Computed values

RPBE run on manganese solute at the Σ5 (310)[001] coincidence-site-lattice symmetric tilt boundary in bcc molybdenum, one solute atom per 0.78 nm² (remark: the same calculation in r2SCAN missed its lab check) finished: solute segregation energy to the lowest-energy site from a substitutional site in bulk Mo (negative if bound) = -0.26 eV